Simulation summary

crystal, space group, system, theory, remark, result
chromium titanium hafnium nitride (CrTiHfN3), Imm2, "(010)-oriented surface, thickness t = 8.6 Å", HSE03, doubtful: this k-mesh is coarse for a metal, work function 2.61 eV
titanium niobium carbide (TiNbC2), P4/mmm, -, MS2, -, density of states within about 0.4 eV of the Fermi level 0.291 states/eV per atom